a collision-limit estimate on CCSD(T)//PBE0-D3(BJ) with Lindemann falloff predicts that the gas-phase reaction CH3CH(CH3)CH(CH3)CH3 → CH3CH(CH3)CHCH3 + CH3 (remark: not checked against measurements) has a log10 of an upper bound on the rate constant in s⁻¹ at 300 °C, in 100 Pa of N2 of -12.9.